| Formula | Symmetry | Case | Functional | Remark | Total magnetic moment per atom [μ_B/atom] |
|---|---|---|---|---|---|
| Mn₂Ga₂S₅ | P3̄m1, #164 | ferromagnetic order | LAK | - | 1.11 |
| CrCo₃ | Pmmm, #47 | - | PBEsol | - | 0.46 |
| MnNi5Pd2 | I4/mmm | on the lattice of MnNi5Cu2 | r2SCAN | - | 0.90 |
| TlPVO₄ | C2/c, #15 | - | r2SCAN | - | 0.00 |
| ReCo₂Ge | Fm3̄m, #225 | - | PBEsol+SOC | - | 0.76 |
| γ′-AlCo₃ | - | (001) biaxial strain, ε = +3% | PBEsol | - | 0.94 |
| Co₃Ge | Fm3̄m, #225 | - | r2SCAN+rVV10 | - | 1.09 |
| V₂TiS₄Se₂ | P3m1, #156 | - | LDA | - | 0.15 |
| ScIrCoSn | F4̄3m, #216 | - | r2SCAN+rVV10 | - | 0.26 |
| KAc₂OsSe₆ | Fm3̄m, #225 | - | TPSS | - | 0.28 |
| copper chromium disulfide (CuCrS₂) | R3m, #160 | - | PBEsol | - | 0.75 |
| La₂MnPd₃P₄ | P4̄m2, #115 | - | r2SCAN | not the ground state | 0.43 |
| MnFe₄PdNi₂ | Pmmm, #47 | - | OFR2 | - | 2.00 |
| AgFeRh₄Al₂ | P4/mmm, #123 | - | optB88-vdW | - | 0.55 |
| Cs₂Cu₂CrTe₄ | C2/m, #12 | - | r2SCAN | - | 0.31 |
| Zr₂VS₄Se₂ | Cm, #8 | - | vdW-DF2 | - | 0.12 |
| Fe6PtPdNi2 | P4mm | - | r2SCAN | - | 2.01 |
| Fe2MnPt | Fm-3m | - | rVV10 | - | 2.24 |
| LaCoGe | P4/nmm | spins ferromagnetic | HSE06 | - | 0.63 |
| Co2BO3F | R-3c | - | B3LYP | not the ground state | 0.86 |
| Co₃Ni₄ | I4/mmm, #139 | under uniaxial strain of +0.8% in the [001] direction | PBEsol | - | 1.03 |
| Mn₂CuC | R3̄m, #166 | lattice fixed to that of Mn₂ZnC | AM05 | - | 1.21 |
| Rh₅PtNi₄ | P3m1, #156 | under uniaxial strain of -3.6% in the [0001] direction, other dimensions fixed | HSE12 | doubtful: the cells may be in different spin or electronic states, so their differences needn't come from the stated change | 1.02 |
| CoSb2MnO6 | C2/c | - | r2SCAN | - | 0.60 |
| CoCuO₄ | I4₁md, #109 | under 16 GPa pressure | HSE06 | - | 0.33 |
| Mn2Hf2CSi2 | I4/mmm | - | r2SCAN | - | 0.38 |
| CoCu₃ | P4/nmm, #129 | - | BEEF-vdW | - | 0.38 |
| LaMnGe | P4/nmm | - | r2SCAN+SOC | - | 1.06 |
| Ba₃IrO₆ | C2/m, #12 | (010) biaxial strain, ε = +1.2% | vdW-DF-cx | - | 0.29 |
| CsUTiTe₅ | Pmma, #51 | (001) biaxial strain, ε = +0.8% | PBEsol | - | 0.23 |
| InFe₅S₈ | C2/m, #12 | - | HSE06 | doubtful | 0.07 |
| MgMnSi | P4/nmm, #129 | under uniaxial strain of +1.2% in the [001] direction | LDA | - | 0.62 |